First-principles data

| Formula | Symmetry | Case | Theory | Remark | Result |
|---|---|---|---|---|---|
| monoclinic HfO2 | P21/c | Sc on Hf's site next to Zr on Hf's site, charge 0, spin 1/2, about C1 symmetry, nucleus: O with 2 Hf at 2.14 to 2.23 Å and 1 Sc at 2.19 Å, with the most spin | r2SCAN on HSE06 geometries | in a test radical the isotropic part was over 25% off the all-electron value | isotropic ¹⁷O hyperfine coupling a -80.2 MHz; axial ¹⁷O hyperfine coupling b (A∥ = a + 2b) -103 MHz |
| HfZrO4 | Pc | C on O's site next to La on Hf's site, polar orthorhombic phase, Hf and Zr in alternate (001) planes, charge 0, spin 1/2, on the O site with 2 Hf and 2 Zr at a mean 2.19 Å, about C1 symmetry, nucleus: O with 2 Hf at 2.13 to 2.24 Å and 2 Zr at 2.17 to 2.41 Å, 2.55 Å from the atom with the most spin | PBEsol on HSE06 geometries | this charge is never the stable one | isotropic ¹⁷O hyperfine coupling a -13.6 MHz; axial ¹⁷O hyperfine coupling b (A∥ = a + 2b) -7.39 MHz; quadrupole coupling eQVzz/h of ¹⁷O -0.94 MHz; net spin on the atom (in its Voronoi cell) 0.049 electrons |
| monoclinic ZrO$_{2}$ | - | selenium substituting for oxygen, charge +1, spin 1/2, on the O site with 3 Zr at a mean 2.09 Å, about C1 symmetry, nucleus: O with 3 Zr at 2.09 to 2.18 Å, 3.04 Å from the atom with the most spin | r2SCAN on HSE06 geometries | this charge is never the stable one; in a test radical the isotropic part was over 25% off the all-electron value | isotropic ¹⁷O hyperfine coupling a -8.17 MHz; axial ¹⁷O hyperfine coupling b (A∥ = a + 2b) -4.07 MHz |
| α-Al2O3 | R-3c | Ni on Al's site, charge 0, spin 1/2, about C1 symmetry, nucleus: O with 3 Al at 1.85 to 1.96 Å and 1 Ni at 1.98 Å, 1.98 Å from the atom with the most spin | r2SCAN on HSE06 geometries | in a test radical the isotropic part was over 25% off the all-electron value | isotropic ¹⁷O hyperfine coupling a -37.8 MHz; axial ¹⁷O hyperfine coupling b (A∥ = a + 2b) -9.24 MHz |
| rutile GeO$_{2}$ | P4$_{2}$/mnm | manganese substituting for germanium, charge 0, spin 3/2, about D2h symmetry, nucleus: O with 3 Ge at 1.88 to 1.91 Å, 3.93 Å from the atom with the most spin, mean of 8 alike | DD-PBE0 on HSE06 geometries | - | isotropic ¹⁷O hyperfine coupling a -0.32 MHz; axial ¹⁷O hyperfine coupling b (A∥ = a + 2b) -0.24 MHz; quadrupole coupling eQVzz/h of ¹⁷O 8.01 MHz; net spin on the atom (in its Voronoi cell) 0.001 electrons |